Calculated properties

## SbBr<sub>2</sub>⁺ → Br⁺ + SbBr in the gas phase
ωB97M-V//ωB97X-D3(BJ) results
remark: not checked against measurements
reaction energy for dissociation at 0 K: 6.15 eV

## gas-phase dissociation B(CH2SiMe3)Cl2⁺ → B(CH2SiMe3)Cl + Cl⁺
ωB97M-V//ωB97X-D3(BJ) results
remark: not checked against measurements
reaction energy for dissociation at 0 K: 8.80 eV

## gas-phase dissociation Ti(OMe)3(SMe)⁺ → Ti(OMe)2(SMe)⁺ + OCH3
ωB97M-V//ωB97X-D3(BJ) results
remark: not checked against measurements
reaction energy for dissociation at 0 K: 3.01 eV

## BH(PH<sub>3</sub>)⁺ → H⁺ + B(PH<sub>3</sub>) in the gas phase
ωB97M-V//ωB97X-D3(BJ) results
remark: not checked against measurements; a ground state's spin is unsure
reaction energy for dissociation at 0 K: 10.34 eV

## gas-phase dissociation SiMe2⁺ → SiMe⁺ + CH3
ωB97M-V//ωB97X-D3(BJ) results
remark: not checked against measurements
reaction energy for dissociation at 0 K: 2.27 eV

## gas-phase dissociation Ni(vtms)(CO)2⁺ → Ni(vtms)(CO)⁺ (rearranged) + CO, vtms: vinyltrimethylsilane
ωB97M-V//ωB97X-D3(BJ) results
remark: not checked against measurements; far from the other functionals; the double hybrid and the other functionals disagree
reaction energy for dissociation at 0 K: 0.76 eV

## gas-phase elimination of an atomic oxygen anion from RuOCl⁻ to leave RuCl
ωB97M-V//ωB97X-D3(BJ) results
remark: not checked against measurements; unsure, as CCSD(T) disagrees
reaction energy for dissociation at 0 K: 5.41 eV

## gas-phase dissociation Ru(allyl)Cl(CO)3⁺ → RuCl(CO)3⁺ + allyl
ωB97M-V//ωB97X-D3(BJ) results
remark: not checked against measurements
reaction energy for dissociation at 0 K: 2.19 eV